Simulation summary

Formula & Space group & Method & Remark & Bulk modulus B [GPa] \\
\hline
Th2NSbO & I-4m2 & MACE-MPA-0 (machine-learned potential) & - & 98 \\
ordered Cs0.2K0.8H & C2/m & DFT-PBEsol & - & 13 \\
CuNiV2O7 & Cc & DFT-PBEsol & - & 90 \\
Y5Bi4Te & I4/m & DFT-PBEsol & - & 61 \\
NbRuCu4 & F-43m & DFT-PBEsol & - & 217 \\
Cu3NiTe4 & P-43m & DFT-r2SCAN & - & 30 \\
FePt3Cu2 & Cmmm & DFT-r2SCAN & - & 215 \\
Ni12AlAgCu2 & P-1 & EAM (force field) & - & 133 \\
BaCdOPo & P63mc & PET-MAD-S 1.6 (machine-learned potential) & - & 44 \\
Na4Li4HfSnO8 & P-1 & MACE-MPA-0 (machine-learned potential) & - & 62 \\
CaThBr6 & Pmma & SevenNet-0+D3(BJ) (machine-learned potential) & - & 26 \\
Y8Cu5AuZn2 & I4/mmm & MACE-MPA-0 (machine-learned potential) & - & 68 \\
KAlSeTe & I212121 & DFT-PBEsol & - & 23 \\
CsLi3Ta2Nb2S12 & C2/m & MACE-MPA-0 (machine-learned potential) & - & 59 \\
MgTe & P42/mnm & DFT-HSE06 & doubtful: the cell is unstable against strain in DFT & 34 \\
La2Ir2AlGa2 & Cm & PET-OMAD-S (machine-learned potential) & - & 102 \\
Ta2NbW5 & P2/m & PET-MAD-S 1.6 (machine-learned potential) & - & 196 \\
CoCu & R-3m & EAM (force field) & - & 147 \\
CsRbPdH4 & I-4m2 & AM05 & - & 12 \\
Ni6InPdSn3Sb & Pmm2 & PET-OMat-S (machine-learned potential) & - & 118 \\
Sn2Se3 & Pnma & SevenNet-l3i5 (machine-learned potential) & - & 12 \\
Zr4Co3NiBi4 & P-43m & MACE-MPA-0 (machine-learned potential) & - & 142 \\
Ca6AuAg & I4/mmm & DFT-PBEsol & - & 27 \\
Pd4AuIn & C2/m & DFT-PBEsol & - & 179 \\